| Compound | Symmetry | System | Method | Energy difference ΔE with respect to the P31m ordered configuration [meV atom⁻¹] |
|---|---|---|---|---|
| SnSiGe2 | P3m1 | P3m1 order with 100% unlike pairs | GFN1-xTB (tight binding) | -34.74 |